Calculated properties

According to PBEsol+D3(BJ), monoclinic CsAgAu2Se2 (space group C2/c) (remark: doubtful: it includes the strain energy of another functional's geometry) has an energy of formation of -0.1 eV/atom.
According to DFT (r2SCAN), orthorhombic BaAg2MnSe4 (space group I222) (in the unit cell of BaAg2MnS4) has a net moment of 0.4 μB/atom.